Calculated properties

## BaLa2Pt3Sn3 [R32, No. 155]
DFT-HSE06 results
cell volume per atom: 26 Å³/atom

## ZrCuAuZn [F-43m, No. 216]
DFT-PBEsol results
cell volume per atom: 16 Å³/atom

## VFeCoGa [F-43m, No. 216]
N12 results
cell volume per atom: 11 Å³/atom

## TiMo2 [P4/nmm, No. 129]
DFT-r2SCAN results
density: 8.319 g/cm³
average nearest-neighbor distance: 2.700 Å
unit-cell edge length a: 3.148 Å
c: 9.660 Å
mean distance between the titanium site and the 14 closest atoms: 2.968 Å